First-principles data

At the DFT-r2SCAN level, tetragonal NiPrB4(111) surface (space group I4/mmm) shows a molecular H2S adsorption energy (DFT, r2SCAN) of -0.65 eV.
At the DFT-r2SCAN level, orthorhombic PtGd2(001) surface (space group Pnma) shows a molecular H2S adsorption energy (DFT, r2SCAN) of -0.60 eV.
According to DFT-r2SCAN, orthorhombic RuNi3Ge2(102) surface (space group Pmc2_1) has a molecular H2S adsorption energy (DFT, r2SCAN) of -0.94 eV.
According to DFT-r2SCAN, orthorhombic PtSi(011) surface (space group Pnma) has a molecular H2S adsorption energy (DFT, r2SCAN) of -0.37 eV.